We ran r2SCAN meta-GGA on tetragonal HfNiC<sub>2</sub> [P4/nmm, no. 129] and found that its elastic stiffness c33 is 546.3 GPa, its elastic stiffness c44 is 76.37 GPa, its polycrystalline Poisson's ratio ν (Hill average) is 0.293, its speed of sound (longitudinal, polycrystalline) is 6.142 km/s, its S-wave velocity of the polycrystalline material is 3.323 km/s and its θ<sub>D</sub>^el is 511.8 K.

We ran rSCAN on monoclinic CaMgPb<sub>2</sub>P<sub>4</sub> [C2, no. 5] and found that its calculated band gap E<sub>g</sub> is 0.75 eV.